Calculated properties

Ra₂ZnP₂ [Ibam] by r²SCAN+rVV10 => heat of formation -0.98 eV/atom
LaYSeS [R3m] by r²SCAN => reflectivity (450 nm) 22 %, reflectivity (550 nm) 37 %, reflectivity (633 nm) 60 %, reflectivity (650 nm) 64 %
SrCa₅Cd₄ [P4/mmm] by r²SCAN => bulk resistivity times mean free path along the axis where the product is largest 17.7 ×10⁻¹⁶ Ω m²
Cs₃Rb₂I₅ [C2/m] by r²SCAN+rVV10 shifted to the HSE06 gap => direct absorption edge (α = 1 μm⁻¹) 4.96 eV, calculated energy difference ΔE (absorption onset minus band gap) 0.02 eV, direct absorption edge (α = 10 μm⁻¹) 5.48 eV, optical absorption coefficient for vertical transitions at a wavelength of 589 nm 0.00 per μm, ideal solar cell efficiency η (thickness L = 0.5 μm, direct absorption) 0.0 %
Sr₂Al₃Si [Pmm2] by r²SCAN => cell volume per atom 26.6 Å³/atom
RbH5P2O8 [C2/c] by r²SCAN => mass per unit volume 2.49 g/cm3
MnAl₂Te₄ [I4̄2m] by r²SCAN+rVV10 => mean atoms-in-molecules (AIM) charge on Mn 0.95 e, mean atoms-in-molecules (AIM) charge on Al 1.98 e, mean atoms-in-molecules (AIM) charge on Te -1.23 e
ZrNiAuIn [F4̄3m] by r²SCAN => plasma frequency 4.82 eV, Fermi velocity vF (rms) 5.84 ×10⁵ m/s, figure of merit ρ0λ 12.8 ×10⁻¹⁶ Ω m²
RbMgUBr₆ [P3̄1c] by r²SCAN+U => convex hull distance ΔE_hull 33 meV/atom, mass per unit volume 3.97 g/cm3
Y₅PdSb₂ [Pnma] by r²SCAN+rVV10 => nearest-neighbour Y–Pd distance 2.80 Å, nearest-neighbour Y–Sb distance 3.11 Å
Sc₆PdPt₅ [Cmmm] by r²SCAN (remark: metallic, and in good metals electrons carry most of the heat) => K/G 3.34, longitudinal sound velocity 4.38 km s⁻¹, vt 2.02 km s⁻¹, average sound velocity 2.28 km s⁻¹, characteristic Debye temperature Θ 260 K, minimum lattice thermal conductivity κ_min 0.69 W/mK
TlCuMn₂Cl₈ [P3̄] by r²SCAN+U+rVV10 => avg. Bader vol. (Tl) 31.0 Å³, avg. Bader vol. (Cu) 9.5 Å³, avg. Bader vol. (Mn) 13.1 Å³, avg. Bader vol. (Cl) 27.5 Å³
La₂RuPt₃Si₄ [P4̄m2] by r²SCAN => Fermi-level density of states 0.32 per eV per atom
K₃Na₄Si₃(BF₄)F₁₈ [Imm2] by r²SCAN + spin-orbit coupling => spin splitting of the valence band 0.00 meV, conduction-band spin splitting Δc 0.00 meV
LaZnSn [P6₃/mmc] by r²SCAN => avg. Bader vol. (La) 24.3 Å³, avg. Bader vol. (Zn) 20.2 Å³, avg. Bader vol. (Sn) 34.3 Å³
fluorite-type HgF₂ by r²SCAN shifted to the HSE06 gap => long-wavelength refractive index 1.77, electronic part of the relative permittivity (εel) 3.13, real refractive index (589 nm) 1.81, Vd 26, direct absorption edge (α = 1 μm⁻¹) 3.46 eV, calculated energy difference ΔE (absorption onset minus band gap) 0.56 eV
La₄SnAs₂Te [P2/m] by r²SCAN+rVV10 => bare intraband plasma frequency ħω_p 1.74 eV, lowest of the three principal unscreened plasma energies 1.46 eV, lowest plasmon energy 13.29 eV, percentage of solar radiation absorbed by an opaque slab 63 %, visible light transmittance of a 10 nm film 44 %, width of the energy range where the principal components of Re ε differ in sign 0.00 eV
C₁₂H₉ClN₂O₂Ru [P1̄] by r²SCAN+rVV10 => electron effective mass at 10° from [110] 3.0 m0, electron effective mass at 4° from [11̄0] 6.6 m0
Ca₆Ge₂NF [Fm3̄m] by r²SCAN => band gap pressure coefficient -23.8 meV/GPa, calculated hydrostatic deformation potential of the gap (dE_g/dlnV) 1.28 eV, calculated direct-gap volume deformation potential aV 1.28 eV, bulk modulus 53.8 GPa
CaAgPO₄ [Cmcm] by HSE => calculated Eg 3.79 eV
La2NiIrO6 [P-1] by r²SCAN+U => occupation n_5d per La atom 1.1, centre of gravity of the occupied La 5d states with respect to the top of the valence band -4.23 eV, occupation n_4f per La atom 0.2, centre of gravity of the occupied La 4f states with respect to the top of the valence band -3.17 eV, occupation n_3d per Ni atom 8.2, centre of gravity of the occupied Ni 3d states with respect to the top of the valence band -3.84 eV
PuICl₂ [Cmcm] by r²SCAN+rVV10 => effective density of states at the valence band edge at 300 K 1.8e+20 cm⁻³, energy offset ΔE to the next same-spin valence band 0.00 eV, separation of the valence-band edges of the two spin channels 0.52 eV
BaUTe6 [P21/c] by r²SCAN+rVV10 => convex hull distance ΔE_hull 11 meV/atom, crystal binding energy relative to isolated atoms 3.85 eV/atom, mass per unit volume 6.89 g/cm3, formation energy with SOC -0.938 eV/atom
Sr₄IrGa₃ [Pmm2] by r²SCAN => stiffness matrix element C11 90.1 GPa, stiffness matrix element C12 18.7 GPa, stiffness matrix element C13 21.5 GPa, stiffness matrix element C22 59.2 GPa, stiffness matrix element C23 29.1 GPa, stiffness matrix element C33 48.7 GPa